Simulation summary

With r2SCAN on HSE06 geometries, we obtain for the vacancy–W complex (V(Hf)–W(Hf)) in monoclinic hafnia (charge -1, spin 1/2, about C1 symmetry, nucleus: O with 3 Hf at 2.05 to 2.15 Å, 2.57 Å from the atom with the most spin) (remark: this charge is never the stable one) an oxygen-17 quadrupole coupling constant (QCC) of -1.07 MHz and a N↑ − N↓ in the atom's Voronoi cell of 0.080 electrons.